CuZn₂NiS₄ (I4̄2m) / r2SCAN / magnetization M 0.00 μB/atom
Ti₁₀Ge₃Si₃ (P6̄2m) / r2SCAN / magnetization M 0.00 μB/atom
Hg4Cd30Te (P3) / r2SCAN / magnetization M 0.00 μB/atom
CaCu5-type LaCu₅ / r2SCAN / magnetization M 0.00 μB/atom